Simulation summary

CrPt4Cu3 [No. 12], Pd replacing Cu (Pd_Cu) (next to 4 Cr and 8 Pt), 1 in 12 by DFT (r2SCAN) (remark: doubtful: the average over energy may be far from the value at the Fermi level itself, and can even change the other way) → near-EF spin polarization 26.21 %
Rh4CuNi3Al4 [No. 38] by N12 (remark: doubtful: it relaxed to a cell whose proportions differ from the given one's by over 8%) → atomic volume 14 Å³ per atom
CrGeO4 [I41md] by r²SCAN+rVV10 (remark: doubtful: it includes the strain energy of another functional's geometry) → heat of formation -2.0 eV/atom
full-Heusler HfNi2Sn(110) surface [No. 225], 8.8 Å film by r²SCAN+rVV10 → specific surface energy 1.9 J/m2
LiSrCuF6 [No. 149], Br replacing F (Br_F), 1 in 18 by DD-RSH-CAM (remark: doubtful) → calculated largest Eg near the Fermi energy 4.518 eV
HfZr4Se7Te3 [No. 156], neutral missing Se atom (v_Se) (site 2 of 7), 45-atom cell by r²SCAN+D3(BJ) → average displacement of first-nearest-neighbor atoms away from the defect site 0.366 angstrom, maximum change in position of a host atom 0.390 angstrom
TaRh [Pmma], (001) surface, 4.8 Å film by MACE-MPA-0 (machine-learned potential) → specific surface energy 1.9 J/m2
Na4MgSi2Se6 [No. 5], In replacing Si (In_Si), 1 in 4 by mBJ → total spin moment ms of the cell 1 μ_B, maximum spin magnetic moment on a single atom 0.112 μ_B